{"compound": "bismuth sesquioxide (Bi₂O₃)", "space_group": "Pbcn, orthorhombic", "method": "r²SCAN+rVV10 shifted to the HSE06 gap", "photon energy hν at the 1 per micron onset of direct absorption [eV]": 3.81, "calculated absorption threshold measured from the band-gap energy [eV]": 0.43, "photon energy hν at the 10 per micron onset of direct absorption [eV]": 3.97, "absorption coefficient at 589 nm from direct transitions [per μm]": 0.00, "theoretical maximum power conversion efficiency of a 0.5 μm thick solar cell from direct absorption [%]": 0.2}
{"compound": "ThTlCl₅", "space_group": "Immm, orthorhombic", "method": "r²SCAN+rVV10 shifted to the HSE06 gap", "photon energy hν at the 1 per micron onset of direct absorption [eV]": 5.20, "calculated absorption threshold measured from the band-gap energy [eV]": 0.51, "photon energy hν at the 10 per micron onset of direct absorption [eV]": 5.76, "absorption coefficient at 589 nm from direct transitions [per μm]": 0.00, "theoretical maximum power conversion efficiency of a 0.5 μm thick solar cell from direct absorption [%]": 0.0}
{"compound": "CaZn3O4", "space_group": "Cm", "method": "r²SCAN shifted to the HSE06 gap", "photon energy hν at the 1 per micron onset of direct absorption [eV]": 3.04, "calculated absorption threshold measured from the band-gap energy [eV]": 0.01, "photon energy hν at the 10 per micron onset of direct absorption [eV]": 3.67, "absorption coefficient at 589 nm from direct transitions [per μm]": 0.00, "theoretical maximum power conversion efficiency of a 0.5 μm thick solar cell from direct absorption [%]": 4.1}
{"compound": "SrPuCl6", "space_group": "R-3", "method": "r²SCAN+rVV10 shifted to the HSE06 gap", "photon energy hν at the 1 per micron onset of direct absorption [eV]": 2.93, "calculated absorption threshold measured from the band-gap energy [eV]": 0.16, "photon energy hν at the 10 per micron onset of direct absorption [eV]": 3.93, "absorption coefficient at 589 nm from direct transitions [per μm]": 0.00, "theoretical maximum power conversion efficiency of a 0.5 μm thick solar cell from direct absorption [%]": 3.6}
{"compound": "YSrRbCl₆", "space_group": "P-31c, trigonal", "method": "r²SCAN+rVV10 shifted to the HSE06 gap", "photon energy hν at the 1 per micron onset of direct absorption [eV]": 6.88, "calculated absorption threshold measured from the band-gap energy [eV]": 0.04, "photon energy hν at the 10 per micron onset of direct absorption [eV]": 6.95, "absorption coefficient at 589 nm from direct transitions [per μm]": 0.00, "theoretical maximum power conversion efficiency of a 0.5 μm thick solar cell from direct absorption [%]": 0.0}
{"compound": "InNa₅Br₆", "space_group": "C2/m, monoclinic", "method": "r²SCAN+rVV10 shifted to the HSE06 gap", "photon energy hν at the 1 per micron onset of direct absorption [eV]": 3.92, "calculated absorption threshold measured from the band-gap energy [eV]": 0.04, "photon energy hν at the 10 per micron onset of direct absorption [eV]": 4.29, "absorption coefficient at 589 nm from direct transitions [per μm]": 0.00, "theoretical maximum power conversion efficiency of a 0.5 μm thick solar cell from direct absorption [%]": 0.1}
{"compound": "NbCrCa₂O₆", "space_group": "P2₁/c, monoclinic", "method": "r²SCAN+U shifted to the HSE06 gap", "photon energy hν at the 1 per micron onset of direct absorption [eV]": 4.20, "calculated absorption threshold measured from the band-gap energy [eV]": 0.52, "photon energy hν at the 10 per micron onset of direct absorption [eV]": 4.57, "absorption coefficient at 589 nm from direct transitions [per μm]": 0.00, "theoretical maximum power conversion efficiency of a 0.5 μm thick solar cell from direct absorption [%]": 0.0}
{"compound": "AuBO₃", "space_group": "P2₁/c, monoclinic", "method": "r²SCAN+rVV10 shifted to the HSE06 gap", "photon energy hν at the 1 per micron onset of direct absorption [eV]": 2.87, "calculated absorption threshold measured from the band-gap energy [eV]": 0.18, "photon energy hν at the 10 per micron onset of direct absorption [eV]": 3.00, "absorption coefficient at 589 nm from direct transitions [per μm]": 0.00, "theoretical maximum power conversion efficiency of a 0.5 μm thick solar cell from direct absorption [%]": 5.6}
{"compound": "C₂H₁₄N₂O₁₆P₄Sc₂", "space_group": "P2/c, monoclinic", "method": "r²SCAN+rVV10 shifted to the HSE06 gap", "photon energy hν at the 1 per micron onset of direct absorption [eV]": 7.26, "calculated absorption threshold measured from the band-gap energy [eV]": 0.05, "photon energy hν at the 10 per micron onset of direct absorption [eV]": 7.48, "absorption coefficient at 589 nm from direct transitions [per μm]": 0.00, "theoretical maximum power conversion efficiency of a 0.5 μm thick solar cell from direct absorption [%]": 0.0}
{"compound": "C₉H₁₄N₃O₁₀S₃Sm", "space_group": "P-1, triclinic", "method": "r²SCAN+rVV10 shifted to the HSE06 gap", "remark": "4f levels left out", "photon energy hν at the 1 per micron onset of direct absorption [eV]": 4.50, "calculated absorption threshold measured from the band-gap energy [eV]": 0.03, "photon energy hν at the 10 per micron onset of direct absorption [eV]": 4.50, "absorption coefficient at 589 nm from direct transitions [per μm]": 0.00, "theoretical maximum power conversion efficiency of a 0.5 μm thick solar cell from direct absorption [%]": 0.0}
{"compound": "C10H10N2S6Zn", "space_group": "C2/c", "method": "r²SCAN+rVV10 shifted to the HSE06 gap", "photon energy hν at the 1 per micron onset of direct absorption [eV]": 3.35, "calculated absorption threshold measured from the band-gap energy [eV]": 0.06, "photon energy hν at the 10 per micron onset of direct absorption [eV]": 3.75, "absorption coefficient at 589 nm from direct transitions [per μm]": 0.00, "theoretical maximum power conversion efficiency of a 0.5 μm thick solar cell from direct absorption [%]": 1.9}
{"compound": "C6H5IO", "space_group": "P212121", "method": "r²SCAN+rVV10 shifted to the HSE06 gap", "photon energy hν at the 1 per micron onset of direct absorption [eV]": 4.61, "calculated absorption threshold measured from the band-gap energy [eV]": 0.13, "photon energy hν at the 10 per micron onset of direct absorption [eV]": 4.75, "absorption coefficient at 589 nm from direct transitions [per μm]": 0.00, "theoretical maximum power conversion efficiency of a 0.5 μm thick solar cell from direct absorption [%]": 0.0}
{"compound": "potassium aurate(III) (KAuO₂)", "space_group": "Pmmm, orthorhombic", "method": "r²SCAN shifted to the HSE06 gap", "photon energy hν at the 1 per micron onset of direct absorption [eV]": 4.08, "calculated absorption threshold measured from the band-gap energy [eV]": 1.20, "photon energy hν at the 10 per micron onset of direct absorption [eV]": 4.39, "absorption coefficient at 589 nm from direct transitions [per μm]": 0.00, "theoretical maximum power conversion efficiency of a 0.5 μm thick solar cell from direct absorption [%]": 0.3}
{"compound": "Na₃PO₄·3H₂O", "space_group": "R3, rhombohedral", "method": "r²SCAN shifted to the HSE06 gap", "photon energy hν at the 1 per micron onset of direct absorption [eV]": 7.75, "calculated absorption threshold measured from the band-gap energy [eV]": 1.15, "photon energy hν at the 10 per micron onset of direct absorption [eV]": 8.20, "absorption coefficient at 589 nm from direct transitions [per μm]": 0.00, "theoretical maximum power conversion efficiency of a 0.5 μm thick solar cell from direct absorption [%]": 0.0}
{"compound": "Cr₂ErTlO₈", "space_group": "P-3m1, trigonal", "method": "r²SCAN shifted to the HSE06 gap", "remark": "4f levels left out", "photon energy hν at the 1 per micron onset of direct absorption [eV]": 4.10, "calculated absorption threshold measured from the band-gap energy [eV]": 0.25, "photon energy hν at the 10 per micron onset of direct absorption [eV]": 4.18, "absorption coefficient at 589 nm from direct transitions [per μm]": 0.00, "theoretical maximum power conversion efficiency of a 0.5 μm thick solar cell from direct absorption [%]": 0.0}
{"compound": "Ca₂Cs₃At₂Cl₅", "space_group": "I4/mmm, tetragonal", "method": "r²SCAN shifted to the HSE06 gap + spin-orbit coupling", "photon energy hν at the 1 per micron onset of direct absorption [eV]": 4.08, "calculated absorption threshold measured from the band-gap energy [eV]": 0.08, "photon energy hν at the 10 per micron onset of direct absorption [eV]": 4.74, "absorption coefficient at 589 nm from direct transitions [per μm]": 0.00, "theoretical maximum power conversion efficiency of a 0.5 μm thick solar cell from direct absorption [%]": 0.0}
{"compound": "Zn₂Cs₂S₃", "space_group": "C2/m, monoclinic", "method": "r²SCAN+rVV10 shifted to the HSE06 gap", "photon energy hν at the 1 per micron onset of direct absorption [eV]": 3.24, "calculated absorption threshold measured from the band-gap energy [eV]": 0.19, "photon energy hν at the 10 per micron onset of direct absorption [eV]": 4.34, "absorption coefficient at 589 nm from direct transitions [per μm]": 0.00, "theoretical maximum power conversion efficiency of a 0.5 μm thick solar cell from direct absorption [%]": 2.7}
{"compound": "Mg₂Cs₃Br₅Cl₂", "space_group": "I4/mmm, tetragonal", "method": "r²SCAN+rVV10 shifted to the HSE06 gap", "photon energy hν at the 1 per micron onset of direct absorption [eV]": 4.91, "calculated absorption threshold measured from the band-gap energy [eV]": 0.28, "photon energy hν at the 10 per micron onset of direct absorption [eV]": 6.33, "absorption coefficient at 589 nm from direct transitions [per μm]": 0.00, "theoretical maximum power conversion efficiency of a 0.5 μm thick solar cell from direct absorption [%]": 0.0}
{"compound": "Zn₇CaO₈", "space_group": "P3m1, trigonal", "method": "r²SCAN shifted to the HSE06 gap", "photon energy hν at the 1 per micron onset of direct absorption [eV]": 2.83, "calculated absorption threshold measured from the band-gap energy [eV]": 0.01, "photon energy hν at the 10 per micron onset of direct absorption [eV]": 3.47, "absorption coefficient at 589 nm from direct transitions [per μm]": 0.00, "theoretical maximum power conversion efficiency of a 0.5 μm thick solar cell from direct absorption [%]": 6.7}
{"compound": "orthorhombic Nb₂Ni₄O₉", "space_group": "Pbcn, orthorhombic", "method": "r²SCAN+U shifted to the HSE06 gap", "photon energy hν at the 1 per micron onset of direct absorption [eV]": 4.03, "calculated absorption threshold measured from the band-gap energy [eV]": 0.12, "photon energy hν at the 10 per micron onset of direct absorption [eV]": 4.54, "absorption coefficient at 589 nm from direct transitions [per μm]": 0.00, "theoretical maximum power conversion efficiency of a 0.5 μm thick solar cell from direct absorption [%]": 0.0}
{"compound": "ReCaO₄Cl", "space_group": "C2/m, monoclinic", "method": "r²SCAN shifted to the HSE06 gap", "photon energy hν at the 1 per micron onset of direct absorption [eV]": 4.31, "calculated absorption threshold measured from the band-gap energy [eV]": 0.14, "photon energy hν at the 10 per micron onset of direct absorption [eV]": 4.50, "absorption coefficient at 589 nm from direct transitions [per μm]": 0.00, "theoretical maximum power conversion efficiency of a 0.5 μm thick solar cell from direct absorption [%]": 0.0}
{"compound": "Na3Np4O12", "space_group": "C2/c", "method": "r²SCAN shifted to the HSE06 gap", "photon energy hν at the 1 per micron onset of direct absorption [eV]": 2.90, "calculated absorption threshold measured from the band-gap energy [eV]": 0.10, "photon energy hν at the 10 per micron onset of direct absorption [eV]": 3.39, "absorption coefficient at 589 nm from direct transitions [per μm]": 0.00, "theoretical maximum power conversion efficiency of a 0.5 μm thick solar cell from direct absorption [%]": 5.9}
{"compound": "YGd₃O₆", "space_group": "R-3, rhombohedral", "method": "r²SCAN shifted to the HSE06 gap", "photon energy hν at the 1 per micron onset of direct absorption [eV]": 5.60, "calculated absorption threshold measured from the band-gap energy [eV]": 0.08, "photon energy hν at the 10 per micron onset of direct absorption [eV]": 6.23, "absorption coefficient at 589 nm from direct transitions [per μm]": 0.00, "theoretical maximum power conversion efficiency of a 0.5 μm thick solar cell from direct absorption [%]": 0.0}
{"compound": "orthorhombic NH₄MnF₃", "method": "r²SCAN+U shifted to the HSE06 gap", "photon energy hν at the 1 per micron onset of direct absorption [eV]": 6.73, "calculated absorption threshold measured from the band-gap energy [eV]": 1.36, "photon energy hν at the 10 per micron onset of direct absorption [eV]": 7.91, "absorption coefficient at 589 nm from direct transitions [per μm]": 0.00, "theoretical maximum power conversion efficiency of a 0.5 μm thick solar cell from direct absorption [%]": 0.0}
{"compound": "MgAgF₃", "space_group": "R-3, rhombohedral", "method": "r²SCAN shifted to the HSE06 gap", "photon energy hν at the 1 per micron onset of direct absorption [eV]": 4.68, "calculated absorption threshold measured from the band-gap energy [eV]": 0.69, "photon energy hν at the 10 per micron onset of direct absorption [eV]": 7.03, "absorption coefficient at 589 nm from direct transitions [per μm]": 0.00, "theoretical maximum power conversion efficiency of a 0.5 μm thick solar cell from direct absorption [%]": 0.0}
{"compound": "PbFe2Cl8", "space_group": "C2/m", "method": "r²SCAN+U+rVV10 shifted to the HSE06 gap", "photon energy hν at the 1 per micron onset of direct absorption [eV]": 3.32, "calculated absorption threshold measured from the band-gap energy [eV]": 0.02, "photon energy hν at the 10 per micron onset of direct absorption [eV]": 3.41, "absorption coefficient at 589 nm from direct transitions [per μm]": 0.00, "theoretical maximum power conversion efficiency of a 0.5 μm thick solar cell from direct absorption [%]": 2.2}
{"compound": "C₉H₁₀NO₁₂Tb", "space_group": "P-1, triclinic", "method": "r²SCAN+rVV10 shifted to the HSE06 gap", "remark": "4f levels left out", "photon energy hν at the 1 per micron onset of direct absorption [eV]": 5.01, "calculated absorption threshold measured from the band-gap energy [eV]": 0.39, "photon energy hν at the 10 per micron onset of direct absorption [eV]": 5.05, "absorption coefficient at 589 nm from direct transitions [per μm]": 0.00, "theoretical maximum power conversion efficiency of a 0.5 μm thick solar cell from direct absorption [%]": 0.0}
{"compound": "Pb₂CuAs₂O₈", "space_group": "C2/m, monoclinic", "method": "r²SCAN shifted to the HSE06 gap", "photon energy hν at the 1 per micron onset of direct absorption [eV]": 3.96, "calculated absorption threshold measured from the band-gap energy [eV]": 0.10, "photon energy hν at the 10 per micron onset of direct absorption [eV]": 3.96, "absorption coefficient at 589 nm from direct transitions [per μm]": 0.00, "theoretical maximum power conversion efficiency of a 0.5 μm thick solar cell from direct absorption [%]": 0.0}
{"compound": "FeF4", "space_group": "P212121", "method": "r²SCAN+U shifted to the HSE06 gap", "photon energy hν at the 1 per micron onset of direct absorption [eV]": 3.19, "calculated absorption threshold measured from the band-gap energy [eV]": 0.04, "photon energy hν at the 10 per micron onset of direct absorption [eV]": 3.53, "absorption coefficient at 589 nm from direct transitions [per μm]": 0.00, "theoretical maximum power conversion efficiency of a 0.5 μm thick solar cell from direct absorption [%]": 2.8}
{"compound": "EuGeSbO₆", "space_group": "P312, trigonal", "method": "r²SCAN shifted to the HSE06 gap", "photon energy hν at the 1 per micron onset of direct absorption [eV]": 3.38, "calculated absorption threshold measured from the band-gap energy [eV]": 0.06, "photon energy hν at the 10 per micron onset of direct absorption [eV]": 3.43, "absorption coefficient at 589 nm from direct transitions [per μm]": 0.00, "theoretical maximum power conversion efficiency of a 0.5 μm thick solar cell from direct absorption [%]": 1.8}
{"compound": "K2(N3)Br", "space_group": "P4/mbm", "method": "r²SCAN shifted to the HSE06 gap", "photon energy hν at the 1 per micron onset of direct absorption [eV]": 5.63, "calculated absorption threshold measured from the band-gap energy [eV]": 0.57, "photon energy hν at the 10 per micron onset of direct absorption [eV]": 6.11, "absorption coefficient at 589 nm from direct transitions [per μm]": 0.00, "theoretical maximum power conversion efficiency of a 0.5 μm thick solar cell from direct absorption [%]": 0.0}
{"compound": "Ba₂Rb₂CsBr₇", "space_group": "Imm2, orthorhombic", "method": "r²SCAN+rVV10 shifted to the HSE06 gap", "photon energy hν at the 1 per micron onset of direct absorption [eV]": 5.53, "calculated absorption threshold measured from the band-gap energy [eV]": 0.21, "photon energy hν at the 10 per micron onset of direct absorption [eV]": 6.25, "absorption coefficient at 589 nm from direct transitions [per μm]": 0.00, "theoretical maximum power conversion efficiency of a 0.5 μm thick solar cell from direct absorption [%]": 0.0}